Calculated properties

[RPBE] AlInPSb(11-20) [No. 160], d_slab = 8.4 Å: ionization potential (IP) = 4.69 eV
[r²SCAN] fluorite cadmium fluoride(111) [No. 225], d_slab = 9.3 Å: ionization potential (IP) = 8.61 eV; vs lab value: CdF2 (Fm-3m): ionisation energy = 11.7 eV (photoemission threshold, Ar-sputtered and annealed surface, UPS)